DFT results

1. YAgS2 (space group P-421m), (001) surface, 12.2 Å film: r2SCAN ionization potential 5.5 eV
2. In2NbVO8 (space group Amm2): r2SCAN calculated band gap 3.6 eV
3. LaCu3Ge2 (space group P63/mmc), (10-10) surface, 7.1 Å film: HSE06 calculated band gap 0.0 eV
4. LaCuO3 (space group R-3c), As substituting for Cu, 12.5% As: HSE06 density of states within about 0.4 eV of the Fermi level 0.061 states/eV per atom
5. GaAl6BN8 (space group F-43m, No. 216), neutral point defect Va(Al), supercell size: 32 atoms: mBEEF net spin moment of the cell 3.001 μB, largest spin moment on one atom 0.554 μB
6. A15 Mo3Pt (space group Pm-3n, No. 223), point defect Cu(Pt), 1 out of 8: r²SCAN+SOC density of states within about 0.4 eV of the Fermi level 0.915 states/eV per atom
7. Cu3TeS3F (space group R3m, No. 160), point defect Se(Te), 1 out of 4: HSE06 substitution energy 0.4 eV
8. ordered LaPtSb0.5P0.5 (11-20) surface (space group P3m1, No. 156), slab thickness = 6.6 Å: PET-OMat-S (machine-learned potential) surface energy 1.0 J/m²
9. Mn4OsSi (space group P2/m): r2SCAN volume 13 Å³ per atom
10. Li3AgGa2Al3 (space group P-62m, No. 189): HSE06 volume 16 Å³ per atom
11. Nb2VAu2 (space group I4/mmm, No. 139): HSE06 density of states within about 0.4 eV of the Fermi level 0.540 states/eV per atom
12. ScGeSbTe4 (space group Cm): r²SCAN+SOC calculated widest gap near the Fermi level 0.283 eV, calculated gap between filled and empty levels 0.283 eV
13. Sc3AuO (space group I4/mcm, No. 140), neutral point defect Va(O), supercell size: 30 atoms: HSE06 density of states within about 0.4 eV of the Fermi level 0.237 states/eV per atom
14. BaMgPt2Al (space group I-4m2), (100) surface, 4.3 Å film: r²SCAN+SOC (remark: doubtful) density of states within about 0.2 eV of the Fermi level 0.523 states/eV per atom
15. TiPdNiGa (110) surface (space group F-43m, No. 216), slab thickness = 8.5 Å: vdW-DF-cx work function 4.4 eV
16. Ga4AlN3P2 (space group C2), (100) surface, 7.7 Å film: PBEsol mean distance to the nearest neighbour 2.015 Å, distance between the film's outermost nuclei 7.767 Å, shortest distance between two atoms 1.899 Å
17. YAg (space group Pm-3m): vdW-DF-cx density of states within about 0.4 eV of the Fermi level 0.839 states/eV per atom
18. La4Si2Sb (space group I-42d, No. 122), point defect Bi(Si), 1 out of 8: r2SCAN lattice constant a 9.540 Å, lattice constant c 9.477 Å, mean distance from the doped site to its 8 nearest neighbours 3.389 Å, change in volume per atom 1.407 %
19. Th2Pd2In (space group P4/mbm, No. 127): PBEsol density of states within about 0.4 eV of the Fermi level 0.706 states/eV per atom
20. Ga2AsBi (space group I-42d), (110) surface, 14.9 Å film: HSE06 calculated band gap 0.8 eV
21. Sr2Pd2Ga (100) surface (space group Immm, No. 71), slab thickness = 8.6 Å: PBEsol density of states within about 0.2 eV of the Fermi level 0.671 states/eV per atom
22. SrNb5O8 (space group P4/m, No. 83), neutral point defect B(i), 28-atom supercell, elemental reference states: SevenNet-0 (machine-learned potential) defect formation energy 0.4 eV
23. In3BiTe (010) surface (space group P21/m, No. 11), slab thickness = 7.1 Å: vdW-DF-cx (remark: doubtful) work function 3.9 eV
24. HfTeHI (space group R3m), sheet, 1 layer: r²SCAN+D3(BJ) (remark: doubtful) electron affinity 2.4 eV